First-principles data

## bare θ-TaN(0001), ending in Ta, C atom (in C2H6Si; bonded to 3 H and Si) of reacted SiMe3Cl (split into C2H6Si (on Ta), CH3 (on Ta) and Cl (on Ta)), areal coverage of 1.12 per square nanometer
PBEsol ΔSCF on r2SCAN+rVV10 geometries results
remark: its lab check passed, but had no case like this; the surface is metastable, as it has a lower form; other products may be lower
C 1s binding energy (referenced to the Fermi level, calibrated to one measured line): 284.14 eV

## Si(100)-(2×1), with one F on each dimer atom, C atom (in C2H6N; bonded to 3 H and N; one of 2 alike) of reacted ZrCp(NMe2)3 (split into C9H17FN2Zr (with F from the slab, on F) and C2H6N (on Si)), coverage 0.85 per nm²
HSE06 ΔSCF on r2SCAN+rVV10 geometries results
remark: its lab check passed, but had no case like this; other products may be lower
C 1s binding energy (referenced to the vacuum level of the adsorbate-free surface, calibrated to one measured line): 291.03 eV

## α-cristobalite SiO2(101) with 4.9 single silanols per nm², C atom (in C7H9MgO3; bonded to H, O and 2 C) of the adsorbed product of the step O-Mg(EtCp)* + O3 → O-Mg(EtCpO3)* (earlier: Mg(EtCp)2 binds at O-H and loses EtCp as EtCpH), coverage 0.61 per nm²
HSE06 ΔSCF on r2SCAN+rVV10 geometries results
remark: its lab check passed, but had no case like this; the product may have lower forms
C 1s binding energy (referenced to the vacuum level of the adsorbate-free surface, calibrated to one measured line): 291.35 eV

## hydroxylated monoclinic HfO2(-111), with 2.3 terminal OH and 2.3 bridging OH per nm², C atom (in C8H24N4Ta; bonded to 3 H and N; one of 8 alike) of the adsorbed product of the step O-H* + Ta(NMe2)5 → O-Ta(NMe2)4* + HNMe2, coverage 0.76 per nm²
PBEsol ΔSCF on r2SCAN+rVV10 geometries results
remark: its lab check passed, but had no case like this; the product may have lower forms
C 1s binding energy (referenced to the vacuum level of the adsorbate-free surface, calibrated to one measured line): 290.67 eV